* Nb$_{2}$Mo$_{2}$O$_{11}$ (R$\bar{3}$m), two-dimensional crystal, layer count 1: rVV10 cleavage energy E$_{cl}$ 0.49 J m-2
* Mo$_{2}$S$_{2}$SeTe (C2/m), two-dimensional crystal, 3-layer stack: r2SCAN+D3(BJ) cleavage energy E$_{cl}$ 0.45 J m-2